LaGaIn2O6 (space group #148) by SevenNet-l3i5 (machine-learned potential) -> lowest zone-center optical phonon frequency (negative if imaginary) 94.36 cm⁻¹
Ca2AuN (space group #166) by PET-MAD-S 1.6 (machine-learned potential) -> lowest zone-center optical phonon frequency (negative if imaginary) 74.52 cm⁻¹